Ca3AuGa2 (space group Cmmm, No. 65) by DFT (r2SCAN) => electric field gradient Vzz at Au 2.86 ×10²¹ V/m², EFG asymmetry (Au) 0.45, magnitude of CQ(Au) 37.9 MHz, highest pure quadrupole resonance frequency of gold 19.6 MHz